Simulation summary

CaIn₅O₈ in F4̄3m by r2SCAN, with independent particles => film's extinction coefficient k at 248 nm 0.30, film's refractive index n at 248 nm 2.21
defect chalcopyrite Al₂HgTe₄, (101)-oriented surface by DFT (r2SCAN) => surface energy 0.34 J/m²
CuAl2-type NiTa₂, (301)-oriented surface, non-spin-polarized by DFT (r2SCAN) => work function 4.03 eV
Gd₂MgO₄ in Pnma by derived from displacements and Berry phases for the dielectric response (r2SCAN) => mean frequency of the polar vibrations 212 cm⁻¹